First-principles data

- K₂CeCu₂S₄ in C2/m: DFT-PBEsol calculated band gap 0.29 eV
- BaAuAl₆ in P4/mmm, Ga incorporated on the Al sublattice (Ga_Al) (5-fold site), substituted fraction x = 1/24: r²SCAN+SOC substitution energy -0.51 eV
- Nb₂Ru₃Al in P4/mmm, (101) slab, 11.7 Å thick layer: DFT-PBEsol density of states within about 0.2 eV of the Fermi level 0.645 states/eV per atom
- Mg₂AgGaS₄ in I4̄2m, P incorporated on the S sublattice (P_S), substituted fraction x = 1/16: DFT-r2SCAN net spin moment of the cell 0.998 μB, largest spin moment on one atom 0.260 μB
- InBiS in C2/m, freestanding sheet, 1-layer slab: HSE06+D3 mean distance to the nearest neighbour 2.653 Å, height between the outermost atoms 3.108 Å, lattice constant a 4.063 Å, lattice constant b 7.972 Å
- Fr₄IrO₄ in C2/m: DFT-PBEsol (remark: not the ground state) largest spin moment on one atom 1.263 μB
- SrIrCoO₆ in P312, neutral H interstitial (Hᵢ), 27 atoms per supercell: DFT-HSE06 net spin moment of the cell 1 μB, largest spin moment on one atom 0.795 μB
- Ti₂NiB₂ in P4/mbm, Cu incorporated on the Ni sublattice (Cu_Ni), substituted fraction x = 1/8: r²SCAN+rVV10 density of states within about 0.4 eV of the Fermi level 0.573 states/eV per atom
- Sn2Pt3S3Se7 in P3m1, neutral S-on-Se antisite (site 3 of 7), 45-atom cell: mBEEF density of states within about 0.4 eV of the Fermi level 0.103 states/eV per atom
- ordered Ge₀.₂Si₀.₈ in I4₁/amd, (001) slab, hydrogen-terminated film, 20.5 Å thick: MS1 calculated band gap 1.24 eV [experimental value: Ge0.2Si0.8 (alloy, amorphous): optical gap 1.62 eV (film, hydrogenated (a-Si1-xGex:H), glow discharge)]
- CsYMnBr₆ in P312: MACE-MPA-0 (machine-learned potential) (remark: without LO-TO splitting) highest zone-center phonon frequency 202 cm⁻¹
- TaSn₂ in I4/mcm, (101) slab, 6.5 Å thick layer: rVV10 (remark: doubtful: it includes the strain energy of another functional's geometry) surface energy 1.17 J/m²
- Cd₃Se₂Te in I4̄m2, neutral O interstitial (Oᵢ), 30 atoms per supercell: DFT-HSE06 calculated widest gap near the Fermi level 1.230 eV, calculated gap between filled and empty levels 1.230 eV
- BaMgAg in I4/mmm, (100) slab, 9.4 Å thick layer: N12 surface energy 0.56 J/m²
- ordered HfS₁.₅Se₀.₅ in P3m1, As incorporated on the S sublattice (As_S) (site 1 of 3), substituted fraction x = 1/12: HSE06+D3(BJ) (remark: doubtful) calculated widest gap near the Fermi level 0.796 eV, net spin moment of the cell 0.500 μB, largest spin moment on one atom 0.150 μB
- Bi₃GaO₆ in P2₁/c, (001) slab, 12.2 Å thick layer: HISS+SOC (remark: doubtful: it includes the strain energy of another functional's geometry) surface energy 0.40 J/m²